Simulation summary

Within transition-state theory on r²SCAN+rVV10, the etch step (*NH)SiF3 + H2O(g) → *NH2 + SiF3(OH)(g) (H2O breaking the last Si-N back bond) on α-cristobalite SiO2(101) with 4.9 single silanols per nm² (1.63 nm² cell) (remark: this method missed its lab check on barriers) is found to have a log10 of the rate of crossing the barrier in s⁻¹ (from the gas at 1 Torr, per free site, 250 °C) of -3.5, a log10 of the rate of crossing the barrier in s⁻¹ (from the gas at 1 Torr, per free site, 600 °C) of -1.4, a log10 of the rate constant of crossing the barrier in s⁻¹ (from the adsorbed state, 25 °C) of -8.8, a log10 of the rate constant of crossing the barrier in s⁻¹ (from the adsorbed state, 250 °C) of -0.1 and a log10 of the rate constant of crossing the barrier in s⁻¹ (from the adsorbed state, 600 °C) of 4.6.
The reaction Si3H8(g) → Si2H5* + SiH3* (dissociative adsorption) at neighbouring atoms of two dimers in one row (bare Ge and bare Ge) on otherwise H-saturated Si(001)(2×1) (periodic surface cell, 2.36 nm²) was studied in transition-state theory on RPBE//r²SCAN+rVV10 (remark: r2SCAN+rVV10 missed its lab check on barriers), where its log10 of the rate of crossing the barrier in s⁻¹ (from the gas at 1 Torr, per free site, 400 °C) equals -5.4, its log10 of the rate of crossing the barrier in s⁻¹ (from the gas at 1 Torr, per free site, 600 °C) equals -4.1, its log10 of the rate of crossing the barrier in s⁻¹ (from the gas at 1 Torr, per free site, 800 °C) equals -3.3 and its log10 of the rate of crossing the barrier in s⁻¹ (from the gas at 1 Torr, per free site, 1000 °C) equals -2.7.
Within transition-state theory on HSE06-D3(BJ)//r²SCAN+rVV10, the reaction SnCl4(g) + H* → SnCl3* + HCl(g) (exchange with a surface group; the two bonds swap partners) at a surface Si atom on H-passivated Si(110) (periodic surface cell, 1.25 nm²) (remark: not checked against measurements) is found to have a log10 of the rate of crossing the barrier in s⁻¹ (from the gas at 1 Torr, per free site, 400 °C) of -8.2, a log10 of the rate of crossing the barrier in s⁻¹ (from the gas at 1 Torr, per free site, 600 °C) of -5.8, a log10 of the rate of crossing the barrier in s⁻¹ (from the gas at 1 Torr, per free site, 800 °C) of -4.2, a log10 of the rate of crossing the barrier in s⁻¹ (from the gas at 1 Torr, per free site, 1000 °C) of -3.1, a log10 of the rate constant of crossing the barrier in s⁻¹ (from the adsorbed state, 400 °C) of -0.2 and a log10 of the rate constant of crossing the barrier in s⁻¹ (from the adsorbed state, 600 °C) of 2.8.
Within transition-state theory on r²SCAN+rVV10, the etch step (*N)2Si(OH)2 + HCOOH(g) → (*N)Si(OCHO)(OH)2 + *NH (HCOOH breaking the Si-N back bond; once the site has reacted with 1 H2O; the site also has a dative bond to *NH2) on β-Si3N4(0001) with 6.0 NH2 and 6.0 NH per nm² (1.50 nm² cell) (remark: this method missed its lab check on barriers) is found to have a log10 of the rate of crossing the barrier in s⁻¹ (from the gas at 1 Torr, per free site, 250 °C) of -19.8, a log10 of the rate of crossing the barrier in s⁻¹ (from the gas at 1 Torr, per free site, 600 °C) of -11.6, a log10 of the rate constant of crossing the barrier in s⁻¹ (from the adsorbed state, 25 °C) of -35.6, a log10 of the rate constant of crossing the barrier in s⁻¹ (from the adsorbed state, 250 °C) of -15.3 and a log10 of the rate constant of crossing the barrier in s⁻¹ (from the adsorbed state, 600 °C) of -4.5.